First-principles data

When a single Ag adatom at a close-packed step of Cu(100) is calculated with transition-state theory on RPBE with r²SCAN+rVV10's prefactor (remark: the same calculation in r2SCAN+rVV10 missed its lab check on barriers), the Γ_edge per path for hops along the step foot at 25 °C is 1.4e+09 s⁻¹, the Γ_edge per path for hops along the step foot at 100 °C is 6.3e+09 s⁻¹, the Γ_edge per path for hops along the step foot at 250 °C is 3.4e+10 s⁻¹ and the Γ_edge per path for hops along the step foot at 400 °C is 8.8e+10 s⁻¹.